{"formula": "Nb2HfGeO8", "sg": "Cm, #8", "xc": "GGA-PBE", "mean distance between the niobium site and the 6 closest atoms [Å]": 2.032}
{"formula": "RuNbSr2O6", "sg": "C2/m, #12", "xc": "GGA-PBEsol", "mean distance between the niobium site and the 6 closest atoms [Å]": 1.977}
{"formula": "TiNbCN", "sg": "Cm, #8", "xc": "r²SCAN", "mean distance between the niobium site and the 6 closest atoms [Å]": 2.211}
{"formula": "Nb2S3Se", "sg": "Pm, #6", "xc": "PBE+D3(BJ)", "mean distance between the niobium site and the 6 closest atoms [Å]": 2.497}
{"formula": "Nb3HfO8", "sg": "C2/m, #12", "xc": "r²SCAN", "mean distance between the niobium site and the 6 closest atoms [Å]": 2.051}
{"formula": "TiNb2N3", "sg": "P2/m, #10", "xc": "GGA-PBE", "mean distance between the niobium site and the 6 closest atoms [Å]": 2.199}
{"formula": "Nb2ZrHfO8", "sg": "C2/m, #12", "xc": "GGA-PBE", "mean distance between the niobium site and the 6 closest atoms [Å]": 2.072}